When niobium dicarbide (NbC₂) in No. 194 is calculated with MS2, the mean density of states in a window of roughly ±0.4 eV centred on E_F is 0.361 states/eV per atom.

When a neutral Cu-on-Se antisite (3-fold site) in SrLaCuSe3 in P-1 (36-atom cell, from the pure elements) is calculated with r²SCAN+SOC (remark: doubtful: it includes the strain energy of another functional's geometry), the formation energy is 4.13 eV.

We ran PBEsol on CaMgAg2Au3 in C2 and found that its mean density of states in a window of roughly ±0.4 eV centred on E_F is 0.329 states/eV per atom and its E_mix (ref. CaMgAg₅ and CaMgAu₅, both I4̄m2) is -40.46 meV per atom.

When GeCr2VSe2S4 in P1 is calculated with HSE06, the calculated energy band gap is 0.00 eV.

We ran SevenNet-0 (machine-learned potential) on A15 V3Pd in Pm-3n and found that its enthalpy of formation is -0.15 eV/atom.

We ran LDA on In₂CuAgNi₂ in No. 156 and found that its average volume per atom is 14.5 Å³/atom.

When Sr3LiPd3 in Cmcm is calculated with PET-MAD-S 1.6 (machine-learned potential), the average volume per atom is 25.2 Å³/atom.

When Pt₇CaSr₂Si₂ in No. 12 is calculated with HSEsol, the mean density of states in a window of roughly ±0.4 eV centred on E_F is 0.280 states/eV per atom.

We ran optB88-vdW on Ru substituting for Rh in Rh₂SrO₆ in No. 162 (sublattice concentration 1/6) and found that its mean density of states in a window of roughly ±0.4 eV centred on E_F is 0.722 states/eV per atom, its total magnetization of the cell is 0.000 μB and its max. atomic spin moment m_s is 0.000 μB.

We ran PET-OMat-S (machine-learned potential) on Sn₂Ni₄Lu₃La in No. 38 and found that its enthalpy of formation is -0.59 eV/atom.

We ran r²SCAN+D4 on a (0 0 1) slab of MgCa₂O₃ in No. 71 (t_film = 19.5 Å) and found that its valence band maximum below the vacuum level is 3.44 eV.

When a (1 0 0) slab of Sc₅GeS₅ in No. 12 (t_film = 11.0 Å) is calculated with r²SCAN+D3(BJ)-ATM, the surface formation energy is 1.74 J/m^2.

When CdBaOS in No. 186 is calculated with HISS, the electron band mass is 0.28 m_e.

We ran r2SCAN on Mo3Cu in Pm-3n and found that its density ρ is 9.961 g/cc, its mean NN distance is 2.519 angstrom, its unit-cell edge length a is 4.893 angstrom and its Cu–neighbour distance averaged over the 12 closest atoms is 2.735 angstrom.

We ran PBEsol on CoFeBaP₂ in No. 119 and found that its average volume per atom is 17.1 Å³/atom.

We ran HSE06 on the (010) surface of BaCu2Ga5 in Immm (10.6 Å film) and found that its work function φ is 3.97 eV.